First-principles data

Calculations on the reaction O-ZrCl3* + NH3 → O-ZrCl2(NH2)* + HCl (co-reactant's ligand exchange; following O-H* + ZrCl4 → O-ZrCl3* + HCl; the grafted Zr is bonded to one O and one OH of the surface) on hydroxylated (101) surface of α-cristobalite SiO2, 4.9 OH nm⁻², all single silanols (1.63 nm² slab cell) with transition-state theory on rev-vdW-DF2//r²SCAN+rVV10 (remark: r2SCAN+rVV10 missed its lab check on barriers; the products lie above the transition state) yield a log10 k (s⁻¹) for barrier crossing from the adsorbed state, 400 °C of 1.7. With r²SCAN with half a core hole, we obtain for an O atom (neighbours Zn at 1.94 Å (which has 4 O), Zn at 1.96 Å (3 O), Zn at 2.16 Å (5 O), In at 2.27 Å (6 O); 2.52 Å from the defect) at an O vacancy (charge +2; the missing O was bonded to 1 In and 3 Zn; nearest metals Zn at 2.1 Å, In at 2.2 Å, Zn at 2.3 Å, Zn at 2.4 Å and In at 3.4 Å) in amorphous In-Zn-O with In:Zn = 1:3 (1 eV broadening applied, energy calibrant: measured ZnO peak) (remark: such values missed their lab check; a learned potential made the glass; includes a lasting rearrangement of the glass) an E_onset (O K-edge, σ = 0.25 Mb) of 531.38 eV, an O K-edge absorption centroid position in the 528–548 eV window of 538.51 eV, a location of the 1st of 5 maxima in the O K-edge absorption cross-section of 533.7 eV, an absorption peak position E_peak at the O K edge (peak 2 of 5) of 536.8 eV, a photon energy at the 3rd of 5 O K-edge absorption maxima of 538.6 eV and an O K-edge XANES peak energy (peak 4 of 5) of 545.3 eV. Calculations on a w-AlN(0001) parallel-plate capacitor (MoSi2(110) plates, shorted, V = 0) (8 cation planes thick, tetragonal MoSi2 strained to fit the film, abrupt single-domain model) with LDA on r²SCAN+rVV10 geometries (remark: the same calculation in HSE06 missed its lab check; an electrode reconstructed) yield an electron Schottky barrier height with polarization pointing away from the interface of 2.40 eV, a φBn at the interface where P points from the film into the electrode of 2.34 eV, a hole barrier height for polarization directed away from the interface of 1.92 eV and a p-type SBH (polarization into the interface) of 1.98 eV. Calculations on interstitial O in amorphous Ga-Zn oxide (Ga:Zn = 2:1) (charge 0, as a peroxide ion, with O bonded to Ga at 1.89 Å, Zn at 2.22 Å, and O bonded to Ga at 1.86 Å, Zn at 2.05 Å) with r2SCAN (remark: a learned potential made the glass) yield a length of the O-O bond of 1.492 Å, an ω_max of the defect (harmonic, host fixed) of 881 cm⁻¹ and a mean Bader atomic charge QB of the specified O atoms of -0.70 e. With scalar-relativistic LDA, we obtain for an isolated pair of neutral Pd and Sb atoms (lowest electronic state found, spin-unrestricted) (remark: unlike r2SCAN's) a number of spin-up minus spin-down electrons with the atoms 0.4 Å apart of 1, a number of spin-up minus spin-down electrons with the atoms 0.5 Å apart of 3, a number of spin-up minus spin-down electrons with the atoms 1.2 Å apart of 1, a number of spin-up minus spin-down electrons with the atoms 1.5 Å apart of 1, a number of spin-up minus spin-down electrons with the atoms 1.6 Å apart of 1 and a number of spin-up minus spin-down electrons with the atoms 2.2 Å apart of 1. With r²SCAN+rVV10 on rescaled rev-vdW-DF2 geometries, we obtain for Sb substituting for one Al atom at a depth of 2.4 Å in Al(111) (remark: the same calculation in rev-vdW-DF2 missed its lab check on pure metals) an energy change on replacing one aluminum atom with antimony drawn from gaseous SbH3 less 3/2 H2, the removed atom going to solid aluminum of -0.18 eV and an energy of the impurity at this site relative to the same kind of site 4.7 Å deep (negative means more stable here) of -0.08 eV. With r²SCAN on r²SCAN+rVV10 geometries, we obtain for a free-standing (010) film of 6 cation layers cut from antipolar orthorhombic (Pbca) HfO2 (indexed on a 10.0 × 5.2 × 5.0 Å cell, with 2 H2O taken up on each face per 50 Å² cell) (remark: not checked against measurements) an energy with respect to the bulk monoclinic (P21/c) phase and isolated H2O at 0 K of 160.1 meV per cation and a bulk energy of the parent phase with respect to monoclinic P21/c bulk of 44.1 meV per cation. With CCSD(T)//ωB97X-D3(BJ), we obtain for the gas-phase ion-pair formation e⁻ + AlMe(vinyl) → AlMe⁺ + C2H3⁻ + e⁻ (remark: not checked against measurements) a thermodynamic threshold (T = 0 K) of 9.38 eV. With HSE06 on r²SCAN geometries, we obtain for an O atom (bonded to 2 In and 1 Zn; 2.61 Å from the defect) at an O vacancy holding one H (charge -1; as H on metal; the missing O was bonded to 3 In and 1 Zn; nearest metals Zn at 1.8 Å, In at 1.8 Å, In at 2.2 Å, Zn at 2.9 Å and In at 3.2 Å) in amorphous In-Zn oxide (In:Zn = 2:1) (remark: such values missed their lab check; a learned potential made the glass; it may ionize in a larger cell; metals trap two of the electrons, and in HSE06 such forms are almost never as stable as charge +1) a ¹⁷O quadrupolar coupling constant C_Q of 3.99 MHz. Calculations on a zero-bias MIM junction of FE Hf0.5Zr0.5O2(001) (Pca2_1) with Mo(110) on both sides (8 cation planes thick, ordered alloy, bcc Mo strained to fit the film, abrupt single-domain model, polarization counted from cubic fluorite, with 1 O removed for each outermost cation at its top interface, polarized away from the top interface) with PBEsol on r²SCAN+rVV10 geometries (remark: not checked against measurements; includes any change in the interface's reconstruction) yield a formation energy of the O-deficient interface from the stoichiometric one, referenced to O2 at 0 K without correction of 4.30 eV per O removed. With r²SCAN+rVV10, we obtain for the reaction H2(g) + Cl* → H* + HCl(g) (exchange with a surface group; the two bonds swap partners) at a surface Si atom on unrelaxed (coherent) Si0.5Ge0.5(001)-(2×1) layer with the in-plane lattice of Si, −2.0% strain, Cl-terminated surface (2.36 nm² slab cell) (remark: one random arrangement of the alloy) a zero-point vibrational energy (ZPVE) correction to the barrier height, measured from the adsorbed state of 0.04 eV, a difference in zero-point energy between the transition state and the separated reactants of 0.08 eV, a ZPE correction to the adsorption energy of the unreacted adsorbed state of 0.04 eV and a zero-point correction to ΔE_rxn, from the separated reactants to the separated products of 0.08 eV. With PBEsol on rescaled r²SCAN geometries, we obtain for a free-standing (100) slab, 1.11 nm thick, of IrSi (iridium monosilicide) (Pnma) (12-atomic-layer slab, Si-terminated on both sides, unrelaxed spacing of 1.00 Å to the subsurface Ir layer) (remark: not checked against measurements) an energy per atom relative to the bulk crystal at 0 K of 0.452 eV per atom and a (E − E_bulk)/A at 0 K (A the nominal surface area) of 2.86 J/m². With CCSD(T)//ωB97X-D3(BJ), we obtain for the gas-phase dissociative ionization e⁻ + Ru(CO)2(CNMe) → Ru(CO)(CNMe) + CO⁺ + 2 e⁻ (CNMe: methyl isocyanide) (remark: not checked against measurements; a ground state's spin is unsure) a thermodynamic threshold (T = 0 K) of 15.80 eV. With r2SCAN, we obtain for wz-GaN with a cation-site B concentration of 8.33% ((0001) film, equibiaxial strain 0%, one SQS realization (Ga44B4N48), single polarization domain) (remark: not checked against measurements) a piezoelectric constant e33 of 0.51 C/m², a piezoelectric constant e31 of -0.35 C/m², a piezoelectric constant e15 of -0.23 C/m² and an effective piezoelectric stress coefficient e31,f of a clamped film of -0.47 C/m². Calculations on an isolated system of one neutral lithium atom and one neutral titanium atom (ΔE = E_pair − ΣE_atom, lowest electronic state identified) with scalar-relativistic ωB97M-V (remark: not checked against measurements) yield a pair potential V(r) at r = 2.2 Å of -0.201 eV. With LAK + Boltzmann transport with a constant mean free path, we obtain for CsHg2 (Imma) (relaxed using the r2SCAN functional, a the shortest axis and c the longest) (remark: the same calculation in r2SCAN missed its lab check; a component's sign depends on the scattering that is assumed) a normal Hall coefficient at 295 K (low field along a, negative for n-type conduction) of -4.99 ×10⁻¹⁰ m³/C, an initial slope dρ_H/dB of the ordinary Hall resistivity for B ∥ b at 295 K (negative if electron-like) of -3.78 ×10⁻¹⁰ m³/C, a RH (ordinary, B → 0, B ∥ c, T = 295 K, negative if electron-like) of 1.77 ×10⁻¹⁰ m³/C and a direction-averaged ordinary low-field Hall coefficient RH at 295 K (negative for electrons) of -2.34 ×10⁻¹⁰ m³/C.